Calculations on a R-3 CrI3(0001)/P63mc BeO(10-10) stack with r²SCAN+rVV10 with HSE06 band edges yield a valence band offset Ev(film) − Ev(substrate) of 2.47 eV and a conduction band offset Ec(film) − Ec(substrate) of -5.65 eV. With r²SCAN+rVV10, we obtain for Im-3m Mo(110)/I41/amd ZrSiO4(110) (remark: this method failed a lab check: work of separation) a work of separation of 1.72 J m⁻². Calculations on P63/mmc Hf(10-11)/P42/mnm SnO2(101) with r²SCAN+rVV10 (remark: this method failed a lab check: work of separation) yield a work of separation of 5.80 J m⁻². With r²SCAN+rVV10 with HSE06 band edges, we obtain for I23 Bi12SiO20(100) on C2/c BiVO4(010) a valence band offset Ev(film) − Ev(substrate) of 0.127 eV and a conduction band offset Ec(film) − Ec(substrate) of 0.358 eV. Calculations on Fm-3m BaSe(100) on R-3m AgScO2(01-12) with r²SCAN+rVV10 with HSE06 band edges yield a valence band offset Ev(film) − Ev(substrate) of 1.06 eV and a conduction band offset Ec(film) − Ec(substrate) of 0.205 eV. With r²SCAN with HSE06 band edges, we obtain for a film of PdCoO2 on InP(110) (remark: this method failed a lab check: a barrier's change between two contacts on one III–V crystal; this method failed a lab check: a barrier's change between two nitrides or other such compounds on Si or Ge) an n-SBH of 0.536 eV and a p-SBH of 0.800 eV. Calculations on P-4m2 InGaSb2(100) [zincblende (110)]/Pmn21 Ag3PS4(100) with r²SCAN+rVV10 yield a work of separation of 0.688 J m⁻², a minimum distance across the interface d_min of 2.36 Å and a dipole-induced potential shift at the interface of -0.212 eV. Calculations on I4/mmm Sr4P2O(001)/Fm-3m SrSe(100) with r²SCAN+rVV10 yield a work of separation of 0.522 J m⁻², a minimum distance across the interface d_min of 3.06 Å and a dipole-induced potential shift at the interface of -0.341 eV. With r²SCAN+rVV10 with HSE06 band edges, we obtain for Fm-3m ThN(111) on a C2/c Nb2O5(001) substrate (remark: this method failed a lab check: a barrier's change between two metals on one substrate) an n-SBH of 0.269 eV and a p-SBH of 3.84 eV. With r²SCAN, we obtain for Ni3ZnSi2 in P1 a volume per atom of 11.3 Å3/atom. With r²SCAN+rVV10 with HSE06 band edges, we obtain for a Fm-3m RbH(100)/P63/mmc WSe2(0001) stack a valence band offset Ev(film) − Ev(substrate) of 0.520 eV and a conduction band offset Ec(film) − Ec(substrate) of 3.01 eV. With HSE06 with r²SCAN's spin-orbit shift, we obtain for monolayer ZrS2 stacked on monolayer MoxW1−xSe2 (x = 0.5) a calculated bandgap of the bottom layer of 1.76 eV and a calculated bandgap of the top layer of 1.98 eV. With r²SCAN+rVV10 with HSE06 band edges, we obtain for a Fm-3m CdF2(111)/Fd-3m Si(111) stack, lattice match 3 a valence band offset Ev(film) − Ev(substrate) of -4.25 eV and a conduction band offset Ec(film) − Ec(substrate) of -0.136 eV. Measurements on the interface of Si with CdF2 find a conduction band offset of 0.6 eV (Si's edge is the higher, film, across a thin CaF2 layer on Si(111), XPS). With r²SCAN+rVV10, we obtain for TiAl-terminated Ti3AlN(111) (antiperovskite structure) with a Cd(0001) overlayer a work of separation of 2.34 J m⁻², an adhesion energy Wad (capped at twice the metal's surface energy) of 0.919 J m⁻², a Young–Dupré contact angle of 0 ° and a metal–substrate distance of 2.30 Å. Calculations on the InxGa1−xSb (x = 0.25)/In0.0625Ga0.9375As0.5Sb0.5 heterojunction, pseudomorphic on In0.8125Al0.1875As(001) with HSE06 + spin-orbit coupling yield a calculated bandgap of the first layer of 0.455 eV. With r²SCAN+rVV10, we obtain for Fm-3m Pb(100)/I4/mcm BaTe2(112) (remark: this method failed a lab check: work of separation) a work of separation of 0.559 J m⁻². With HSE06 + spin-orbit coupling, we obtain for the In0.0625Al0.875Ga0.0625Sb/InAs1−xSbx (x = 0.375) heterojunction, pseudomorphic on InAs0.9375Sb0.0625(001) (remark: a layer has next to no gap) a conduction band offset Ec(second layer) − Ec(first layer) of -1.22 eV, a valence band offset Ev(first layer) − Ev(second layer) of -0.135 eV, a calculated bandgap of the first layer of 1.38 eV and a calculated bandgap of the second layer of 0.0220 eV. With r²SCAN+rVV10, we obtain for C2/c BiO2(001)/R-3m MgAl2Se4(0001), lattice match 2 a work of separation of 0.544 J m⁻², a minimum distance across the interface d_min of 1.73 Å and a dipole-induced potential shift at the interface of 1.11 eV. Calculations on monolayer WSi2N4 stacked on monolayer ZrS3 with r²SCAN+rVV10 with HSE06 band edges (remark: this method failed a lab check: barrier for holes) yield a valence band offset Ev(bottom layer) − Ev(top layer) of -0.916 eV. Calculations on P63/mmc Tc(10-10)/P3121 BiPO4(0001) with r²SCAN+rVV10 (remark: this method failed a lab check: work of separation) yield a work of separation of 1.76 J m⁻². Calculations on P63/mmc WSe2(0001)/R-3m Sb2Te3(0001) with r²SCAN+rVV10 yield a work of separation of 0.278 J m⁻², a minimum distance across the interface d_min of 3.65 Å and a dipole-induced potential shift at the interface of -0.0135 eV. With r²SCAN+rVV10, we obtain for Pn-3m Cu2O(110)/Pm-3m CsBr(110) a work of separation of 1.12 J m⁻², a minimum distance across the interface d_min of 2.29 Å and a dipole-induced potential shift at the interface of 1.31 eV. With r²SCAN+rVV10, we obtain for R-3c AlF3(11-20)/P4mm BaTiO3(110) a work of separation of 1.45 J m⁻², a minimum distance across the interface d_min of 1.82 Å and a dipole-induced potential shift at the interface of 3.29 eV. Calculations on monolayer WTe2 stacked on monolayer WSeTe with r²SCAN+rVV10 with HSE06 band edges (remark: this method failed a lab check: barrier for holes) yield a valence band offset Ev(bottom layer) − Ev(top layer) of 0.0334 eV. With r²SCAN+rVV10 with HSE06 band edges, we obtain for I-42d AgAlTe2(110) on P63/mmc TlInS2(10-10) a valence band offset Ev(film) − Ev(substrate) of 0.0490 eV and a conduction band offset Ec(film) − Ec(substrate) of 1.23 eV. With r²SCAN+rVV10 with HSE06 band edges, we obtain for WTeSe on WSSe (remark: this method failed a lab check: barrier for holes) a valence band offset Ev(bottom layer) − Ev(top layer) of 0.157 eV. Calculations on monolayer HfS2 stacked on monolayer MoSe2 with r²SCAN+rVV10 yield an interlayer binding energy of 15.5 meV Å⁻², a d_int of 3.47 Å and an interface dipole (ID) of 0.0476 eV. Calculations on a R-3m MgB9N(0001)/R-3c IrF3(01-12) stack with r²SCAN+rVV10 with HSE06 band edges yield a valence band offset Ev(film) − Ev(substrate) of -0.0468 eV and a conduction band offset Ec(film) − Ec(substrate) of -0.923 eV. With r²SCAN+rVV10 with HSE06 band edges, we obtain for a F-43m ZnS(110)/Pbcn MgTe2O5(001) stack a valence band offset Ev(film) − Ev(substrate) of -0.454 eV and a conduction band offset Ec(film) − Ec(substrate) of -0.321 eV. Calculations on Pbcn MgNb2O6(110) on Fm-3m PrN(100) with r²SCAN+rVV10 yield a work of separation of 1.55 J m⁻², a minimum distance across the interface d_min of 1.94 Å and a dipole-induced potential shift at the interface of 0.936 eV. Calculations on Fm-3m Al(110)/I4/mcm CsN3(100) with r²SCAN+rVV10 yield a minimum distance across the interface d_min of 2.05 Å and a dipole-induced potential shift at the interface of 2.29 eV. With r²SCAN+rVV10, we obtain for F-43m ZnS(100) on I4/mmm Ca4Sb2O(001) a work of separation of 0.926 J m⁻², a minimum distance across the interface d_min of 2.54 Å and a dipole-induced potential shift at the interface of 0.320 eV.